Calculated properties

With r2SCAN+D3(BJ)-ATM, we obtain for the neutral magnesium vacancy (site 2 of 2) in magnesium cadmium zinc oxide (Mg₃Cd₄ZnO₈) (Pmm2) (32-atom cell, μ_i = μ_i(pure element)) (remark: doubtful: it includes the strain energy of another functional's geometry) a formation energy of 7.89 eV. With r2SCAN+SOC, we obtain for a neutral vanadium antisite on the titanium site in titanium vanadium antimonide (TiV₂Sb) (P4₂/mmc) (32-atom cell, μ_i = μ_i(pure element)) (remark: doubtful: it includes the strain energy of another functional's geometry) a formation energy of 0.06 eV. With SevenNet-0 (machine-learned potential), we obtain for the neutral lead vacancy (site 3 of 3) in PbSiO₃ (P2/c) (60-atom cell, μ_i = μ_i(pure element)) a formation energy of 3.36 eV. Calculations on the neutral carbon vacancy (site 7 of 8) in ordered Hf₀.₆₂₅Ti₀.₃₇₅C (P1) (48-atom cell, μ_i = μ_i(pure element)) with r2SCAN+SOC (remark: doubtful: it includes the strain energy of another functional's geometry) yield a formation energy of 0.96 eV. Calculations on a neutral tin antisite on the scandium site in intermetallic Sc₃Cu₄Sn₂ (P31m) (27-atom cell, μ_i = μ_i(pure element)) with HSE06 hybrid DFT (remark: doubtful: it includes the strain energy of another functional's geometry) yield a formation energy of 2.09 eV. With rVV10, we obtain for a neutral tin antisite on the zirconium site in hafnium zirconium tin sulfide (Hf₂Zr₂SnS₁₀) (P1̄) (30-atom cell, μ_i = μ_i(pure element)) a formation energy of 3.86 eV. With HSE06 hybrid DFT, we obtain for the neutral palladium vacancy in intermetallic BaPd₂Al₉ (P6/mmm) (24-atom cell, μ_i = μ_i(pure element)) (remark: doubtful: it includes the strain energy of another functional's geometry) a formation energy of 2.42 eV. Calculations on a neutral Mg-on-Cd antisite (site 1 of 2) in Mg3Cd3Zn2O8 (Amm2) (32-atom cell, from the pure elements) with HSE06 hybrid DFT (remark: doubtful: it includes the strain energy of another functional's geometry) yield a formation energy of -3.67 eV. With r2SCAN meta-GGA, we obtain for the neutral silicon vacancy (site 1 of 5) in ordered Sn₀.₂₅Si₀.₇₅ (P4̄m2) (in the tin-rich limit, using a cell of 24 atoms) a formation energy of 2.54 eV. With GGA-PBEsol, we obtain for the neutral carbon vacancy (site 2 of 3) in Zr₄V₂C₃N₃ (P3m1) (36-atom cell, μ_i = μ_i(pure element)) (remark: doubtful: the cells may differ in a second way, such as a distortion that only some of them made, so their differences needn't come from the stated change) a formation energy of 0.99 eV. With r2SCAN+rVV10, we obtain for the neutral manganese vacancy in barium manganese sulfide (Ba₂MnS₃) (Pnma) (48-atom cell, μ_i = μ_i(pure element)) (remark: not the ground state; doubtful: it includes the strain energy of another functional's geometry) a formation energy of 3.62 eV. Calculations on the neutral phosphorus vacancy in cesium magnesium cadmium phosphide (Cs₂MgCdP₂) (P4̄m2) (24-atom cell, μ_i = μ_i(pure element)) with SCAN+rVV10 (remark: doubtful: it includes the strain energy of another functional's geometry) yield a formation energy of 2.93 eV.